DFT results

Al1 In1 Te3 in Cc, Mg_Al defect, Δμ at the growth limit of lowest defect ΔHf
functional: r2SCAN+rVV10 with HSE06 band edges
defect formation energy E^f for a mid-gap Fermi level: 0.30 eV

Cl18 Nb6 Rb2 V1 in R-3, (10-11) facet, terminated by Cl over 2 Cl, from the bulk band edges
functional: r2SCAN+U
E_vac − E_CBM: 4.01 eV